DFT results

rhombohedral BaMg2Pd2Ga2 (R-3m, rhombohedral) by r2SCAN -> first-neighbor distance r(Pd–Ga) 2.63 angstrom, first-neighbor distance r(Mg–Pd) 2.66 angstrom, first-neighbor distance r(Ba–Ga) 3.47 angstrom
rhombohedral NiTeF2 (R-3m, rhombohedral) by r²SCAN+U+rVV10 -> Ni-site μ_spin magnitude (incl. SOC) 1.75 Bohr magnetons, total spin moment (SOC included) 1.91 μB per formula unit